Simulation summary

Calculations on Rb2SnI2Br4 in I4/m with r2SCAN+rVV10 yield a DOS effective mass md* of the conduction band of 0.42 m0, an effective density of states in the conduction band at room temperature of 6.9e+18 cm^-3, an E_CB2 − E_CB1 of 3.74 eV, an effective hole mass of 1.5 m0, a m*_DOS,h of 4.4 m0 and a Nv at room temperature of 2.4e+20 cm^-3.
Calculations on triclinic Cu3Mo2O8(OH)2 in P-1 with r2SCAN+U yield an E_above_hull of 0.0 meV per atom and a volumetric mass density of 4.35 g/cm3. Experimentally, Cu3Mo2O8(OH)2 (lindgrenite, P21/c) has a density of 4.26 g/cm³ (single crystal, measured specific gravity).
With DFT (r2SCAN), we obtain for Hf2ZrCu4Ge4 in Immm a n(Ge 4s) per atom summed over filled states of 1.4, an occupied Ge 4s band center relative to the Fermi level of -10.02 eV, a n(Ge 4p) per atom summed over filled states of 3.3 and an occupied Ge 4p band center relative to the Fermi level of -4.16 eV.
With DFT (r2SCAN), we obtain for monoclinic DyMoO4Cl in C2/m a shear modulus of 23.1 GPa, a Young's modulus of 63.3 GPa, a Poisson's coefficient ν of 0.37, a volumetric mass density of 4.94 g/cm3, a bulk modulus of 80.5 GPa and an AU of 6.6.
Calculations on monoclinic MgCrF5 in P21/c with r2SCAN+U yield a conduction-band effective mass of 2.70 m0.
Calculations on La2TiIr3Si4 in P-4m2 with DFT (r2SCAN) yield a bare Drude plasma energy of 3.67 eV, a smallest principal value of unscreened ħω_p of 2.04 eV, an energy of the lowest plasmon mode of 16.16 eV, a solar-weighted absorptance of an optically thick sample of 45 %, a light transmittance τv of a 10 nm layer of 30 % and an energy width ΔE of the hyperbolic window of 0.00 eV.
With hybrid DFT (HSE06), we obtain for CePu2PN5 in I4/mcm a computed minimum direct band gap of 0.78 eV.
With DFT (r2SCAN), we obtain for PtAg in Pmmn a D(EF) of 0.38 per eV per atom.